Simulation summary

formula & space group & method & result \\
\hline
BaSrPdAu & Amm2 & r²SCAN & hyperbolic bandwidth 0.00 eV; interband ε$_2$ averaged over 800–2500 nm 17 \\
PaHCl$_2$ & P6$_3$/mmc & r2SCAN+rVV10 & on-site magnetic moment m_Pa 1.16 Bohr magnetons; on-site magnetic moment m_H 0.04 Bohr magnetons \\